Simulation summary

RhPt2Ag (P4/mmm) by r2SCAN => ε2 at 0.5 eV excluding the intraband (Drude) term 91, ε2 at 0.75 eV excluding the intraband (Drude) term 83, ε2 at 1 eV excluding the intraband (Drude) term 58, ε2 at 1.25 eV excluding the intraband (Drude) term 46, ε2 at 1.5 eV excluding the intraband (Drude) term 37, ε2 at 2 eV excluding the intraband (Drude) term 24
NbIrP (P-62m) by r2SCAN => ε2 at 3 eV excluding the intraband (Drude) term 19, ε2 at 5 eV excluding the intraband (Drude) term 12
ZnGa₇Al₄ intermetallic (P1̄) by r2SCAN => ε2 at 0.5 eV excluding the intraband (Drude) term 227, ε2 at 0.75 eV excluding the intraband (Drude) term 111, ε2 at 1 eV excluding the intraband (Drude) term 73, ε2 at 1.25 eV excluding the intraband (Drude) term 54, ε2 at 1.5 eV excluding the intraband (Drude) term 41, ε2 at 2 eV excluding the intraband (Drude) term 16
zirconium zinc silicide Zr₂ZnSi₂ (C2/m) by r2SCAN => ε2 at 3 eV excluding the intraband (Drude) term 16, ε2 at 5 eV excluding the intraband (Drude) term 12
YRh3P2 (C2/m) by r2SCAN => ε2 at 0.5 eV excluding the intraband (Drude) term 44, ε2 at 0.75 eV excluding the intraband (Drude) term 31, ε2 at 1 eV excluding the intraband (Drude) term 28, ε2 at 1.25 eV excluding the intraband (Drude) term 26, ε2 at 1.5 eV excluding the intraband (Drude) term 23, ε2 at 2 eV excluding the intraband (Drude) term 23
Hf₂TiNi₉ intermetallic (P4/mmm) by r2SCAN => ε2 at 3 eV excluding the intraband (Drude) term 27, ε2 at 5 eV excluding the intraband (Drude) term 7.2
Ca₈Mg₂Al intermetallic (Imm2) by r2SCAN => ε2 at 0.5 eV excluding the intraband (Drude) term 82, ε2 at 0.75 eV excluding the intraband (Drude) term 46, ε2 at 1 eV excluding the intraband (Drude) term 32, ε2 at 1.25 eV excluding the intraband (Drude) term 20, ε2 at 1.5 eV excluding the intraband (Drude) term 14, ε2 at 2 eV excluding the intraband (Drude) term 7.7
AgAuBi intermetallic (P4/nmm) by r2SCAN => ε2 at 3 eV excluding the intraband (Drude) term 7.4, ε2 at 5 eV excluding the intraband (Drude) term 4.7